Simulation summary

With vdW-DF2, we obtain for substitutional In on the Si site (site 2 of 3) in orthorhombic La2TiIr3Si4 in C222 (1 out of 12) a density of states within about 0.4 eV of the Fermi level of 0.719 states/eV per atom.
Calculations on Nb substituting for W (next to 6 Te) in W2V2S5Te3 in P3m1 (1 in 6) with DFT-LDA yield a density of states within about 0.4 eV of the Fermi level of 0.543 states/eV per atom, a spin polarisation near the Fermi level of -6.61 %, a net spin moment of the cell of 3.134 μB and a largest spin moment on one atom of 0.469 μB.
With HSE06 hybrid DFT, we obtain for Ag substituting for Mg (next to 9 In and 3 Mg) in Mg4In3 in P63/m (1 in 16) a density of states within about 0.4 eV of the Fermi level of 0.354 states/eV per atom.
With DFT-LDA, we obtain for a nanosheet of TiSnSSe3 a density of states within about 0.4 eV of the Fermi level of 0.300 states/eV per atom.
With GGA-PBEsol, we obtain for substitutional Si on the Ge site (site 4 of 12) in monoclinic SnGe3 in Cm (1 out of 36) a density of states within about 0.4 eV of the Fermi level of 0.087 states/eV per atom.
With r²SCAN+SOC, we obtain for monoclinic Zr4NbCN4 in Cm a density of states within about 0.4 eV of the Fermi level of 0.344 states/eV per atom.
Calculations on HfPd5Cu2 in C2/m with HISS yield a density of states within about 0.4 eV of the Fermi level of 0.204 states/eV per atom.
Calculations on In substituting for Ga in Ti4NiGaN2 in P-6m2 (1 in 4) with HSE06 hybrid DFT yield a density of states within about 0.4 eV of the Fermi level of 0.437 states/eV per atom.
With r²SCAN+rVV10+SOC, we obtain for TaNbW6 in Cmmm a density of states within about 0.4 eV of the Fermi level of 0.380 states/eV per atom.
Calculations on substitutional Pd on the Ni site (site 1 of 4) in tetragonal Fe4CoNi11 in P4/mmm (9.09% Pd doping) with HSE06 hybrid DFT yield a density of states within about 0.4 eV of the Fermi level of 0.235 states/eV per atom, a spin polarisation near the Fermi level of -25.26 %, a net spin moment of the cell of 23.48 μB and a largest spin moment on one atom of 3.577 μB.
Calculations on tetragonal Pd9Cu2Zn in P4/mmm with r2SCAN meta-GGA yield a density of states within about 0.4 eV of the Fermi level of 0.858 states/eV per atom.
With r²SCAN+SOC, we obtain for neutral Pt on the Sn site in monoclinic Pt4Sn in C2/c (periodic cell with 30 atoms) a density of states within about 0.4 eV of the Fermi level of 0.697 states/eV per atom.